Pd adatom on a Fe2P-type Pd2Si(11-21) surface terminated by both Pd and Si atoms, top atoms shifted to the lowest form found in the cut's own cell
functional: RPBE
remark: not checked against measurements; the crystal distorts easily, so it may depend on the cell
effective formation energy (against the bulk, stoichiometric crystal at 300 °C): 0.64 eV

cubic Mo (Im-3m), under a constant hydrostatic tension of 2 GPa, in shear on (112) along [-1-11], other stresses relaxed, stress and strain counted from the hydrostatic state
functional: r²SCAN
stiffness of the softest long-wavelength acoustic wave (at 15.8% shear strain): 30.3 GPa

clean (0001) surface of ruthenium, tetrakis(tert-butoxo)hafnium adsorbed on a full inhibitor layer of aniline (bound by aniline → C6H6N* + ½ H2; 1.9 per nm²), less one molecule per cell,, 1.57 nm² cell
functional: optB88-vdW//r2SCAN+rVV10
remark: not checked against measurements
molecular adsorption energy (negative if bound): -1.51 eV

otherwise H-passivated Si(111) surface, reaction PH3(g) → PH2* + H* (dissociative adsorption) at two neighbouring top atoms (bare Si and bare Si), 1.15 nm² cell
functional: HSE06-D3(BJ)//r2SCAN+rVV10
remark: r2SCAN+rVV10 missed its lab check on barriers
activation barrier (from the adsorbed state): 0.12 eV
transition-state energy (relative to the separated reactants): -1.08 eV
reverse barrier: 1.64 eV

a-Si3N4 with an areal density of 4.3 per nm² for NH2 and 4.3 per nm² for NH, reaction [C5H9O2]* + Mo(CO)6 → [C5H9O2]Mo(CO)5* + CO at a full inhibitor layer of pivalic acid (bound by tBuCOOH + NH2* → C5H9O2* + NH3; 3.4 per nm²), less one molecule per cell,, 1.16 nm² cell
functional: HSE06-D3(BJ)//r2SCAN+rVV10
remark: not checked against measurements; its edge-sharing tetrahedra may be unusually reactive; one patch of a glass that a learned potential made; the slab has a lower form
transition-state energy (relative to the separated reactants): 0.77 eV
activation barrier (from the adsorbed state): 1.43 eV
reaction energy (from the separated reactants to the adsorbed products): 0.35 eV
reaction energy (from the separated reactants to the separated products): 0.37 eV

amorphous InGaZnO4 generated with a cooling rate of 270 K/ps, In atom (bonded to 7 O at 2.14 to 2.36 Å), defect-free, quenched sample 4
functional: HSE06 on r2SCAN geometries
remark: such values missed their lab check, which had only other elements; a learned potential made the glass; the sign means little, as η is near 1
quadrupole coupling C_Q of ¹¹⁵In: 111 MHz

bare GaP(110), recoil ejection of P from the surface, kick along the outward normal to the P atom, which has 3 P-Ga bonds to the surface and lies 0.01 Å below the highest atom, 1.25 nm² cell at 0 K, one trajectory after a recoil of 8.15 eV
functional: r2SCAN molecular dynamics
magnetic moment within the P's atomic spheres (at 88.89 fs): 1.17 μB

(Al, Li) co-doped rutile TiO2 (2 Ti-site Al and 2 interstitial Li in 8 f.u.), lowest arrangement found, stress-free, space group C2, the ideal rutile cell's axes a ≤ b
functional: DFT-LDA
remark: not checked against measurements; undoped rutile TiO2 comes out much too soft; includes local shifts around the defects
mean polar displacement of Ti along a: 0.000 Å
mean polar displacement of Ti along b: 0.000 Å
mean polar displacement of Ti along c: 0.027 Å
ionic polarization from formal charges: 2.3 μC/cm²

orthorhombic HfO2 (Pbcn, nonpolar) with cation substitution levels of 6.25% Gd and 3.12% Ce and a compensating O-site vacancy fraction of 1.56%, stress-free, one quasi-random Hf29Gd2CeO63 cell
functional: r2SCAN+rVV10
remark: not checked against measurements
energy relative to the polar Pca21 phase: 91.7 meV per formula unit

rutile GeO2 (P42/mnm), nitrogen at the oxygen position, charge +2, spin 1/2, about C1 symmetry, nucleus: Ge with 6 O at 1.81 to 1.98 Å, 2.72 Å from the atom with the most spin
functional: PBEsol on HSE06 geometries
remark: this charge is never the stable one
quadrupole coupling eQVzz/h of ⁷³Ge: 12.5 MHz
net spin on the atom (in its Voronoi cell): 0.011 electrons

gaseous SiHF3
functional: ωB97X-D3(BJ)
dipole moment: 1.33 D

clean (110) surface of tungsten, tricarbonyl(cycloheptatriene)molybdenum adsorbed on a full inhibitor layer of acetylacetone (enol) (bound by Hacac → C5H7O2* + ½ H2; 2.7 per nm²), 1.48 nm² cell
functional: transition-state theory on optB88-vdW//r2SCAN+rVV10
remark: not checked against measurements; with estimated vibrations
Arrhenius activation energy of molecular desorption (250 °C): 0.64 eV
log10 of the rate constant of molecular desorption in s⁻¹ (150 °C): 10.3
log10 of the rate constant of molecular desorption in s⁻¹ (250 °C): 11.8
log10 of the rate constant of molecular desorption in s⁻¹ (350 °C): 12.8

diamond-cubic Ge (Fd-3m), interstitial vanadium (V, which isn't a vacancy), net spin 3 μB at charge +2 and 4 μB at charge +1
functional: HSE
mass-weighted displacement ΔQ between the charge states (+2/+1): 0.70 amu^½ Å
largest displacement of an atom between the charge states (+2/+1): 0.02 Å

monoclinic Ga2O3, complex formed by a gallium vacancy and nitrogen at the oxygen position, charge +3, spin 1/2, on the Ga site with 4 O at a mean 1.84 Å and the O site with 3 Ga at a mean 1.91 Å, about Cs symmetry
functional: HSE
net spin on all the Ga atoms: 0.02 electrons
net spin on all the N atoms: 0.49 electrons
net spin on all the O atoms: 0.49 electrons

gas-phase ion-pair formation e⁻ + Hguan → CH3CHNC(N(CH3)2)NHCH(CH3)2⁺ + CH3⁻ + e⁻, parent molecule: N,N'-diisopropyl-N'',N''-dimethylguanidine
functional: ωB97M-V//ωB97X-D3(BJ)
remark: not checked against measurements
thermochemical threshold energy at 0 K: 7.78 eV

an isolated pair of neutral Fe and Hf atoms, lowest electronic state found, relative to the separate atoms
functional: scalar-relativistic PBE0
remark: not checked against measurements; lacks spin-orbit coupling, which matters here
interaction energy (1.6 Å apart): 1.508 eV
interaction energy (1.8 Å apart): -0.545 eV